| Formula | Method | Remark | Segregation energy from the same defect in bulk RhAl (negative if bound) [eV] |
|---|---|---|---|
| diffusion of self-interstitial Al in the plane of the Σ3 (112)/[11̄0] symmetric tilt GB in RhAl (CsCl prototype) | r²SCAN | not checked against measurements | -2.78 |